Calculated properties

sX-LDA predicts that the (010) surface of In2Al3Sb5 in Imm2 (11.1 Å film) has a theoretical min. direct gap of 1.388 eV. hybrid DFT (HSE06) predicts that Al2BP3 in Imm2 has a theoretical min. direct gap of 1.866 eV. HISS+SOC predicts that a ZnBeMgTe3(11-20) slab in P3m1 (10.6 Å thick) has a theoretical min. direct gap of 3.090 eV. DFT (r2SCAN) gives RbBrF2 in R-3m a theoretical min. direct gap of 3.519 eV. DFT-PBEsol gives BiCuBaSe3 in P2_1/m a theoretical min. direct gap of 0.641 eV. HSEsol predicts that the (001) surface of Cs2CaF4 in I4/mmm (22.1 Å film) has a theoretical min. direct gap of 7.018 eV. DFT (LDA) gives an ordered In0.8Ga0.2As0.6Sb0.4(11-20) slab in R3m (8.7 Å thick) a theoretical min. direct gap of 0.708 eV. MS1 gives an AgScSrSSe2(110) slab in Cmcm (3.8 Å thick) a theoretical min. direct gap of 1.328 eV. HSE06+D3 predicts that a free-standing 2D crystal of SbS2 in C2/m (1-layer-thick film) has a theoretical min. direct gap of 2.870 eV. DFT-PBEsol gives InGa4PAs4 in Imm2 a theoretical min. direct gap of 0.350 eV. r²SCAN+SOC predicts that an iridium(III) fluoride(11-20) slab in R-3c (9.9 Å thick) has a theoretical min. direct gap of 0.554 eV. N12-SX gives the (11-20) surface of CsLiTiF6 in P312 (10.6 Å film) a theoretical min. direct gap of 4.344 eV. DFT (LDA) gives a (100)-oriented slab of ordered In0.5Ga0.5N (~8 Å thick ({11-20} of the parent hexagonal lattice)) a theoretical min. direct gap of 0.646 eV. HISS+SOC predicts that a (11-20)-oriented slab of Zn2MgP2 (slab thickness of about 8 Å, indexed in the ordered cell, Zn atoms nearest the surface replaced with Be) has a theoretical min. direct gap of 2.223 eV. HSE12 predicts that Ba2Se3 in Cmc21 has a theoretical min. direct gap of 2.024 eV. HISS predicts that the (001) surface of HfFe4Ge6 in I-42m (8.6 Å film) has a theoretical min. direct gap of 0.786 eV.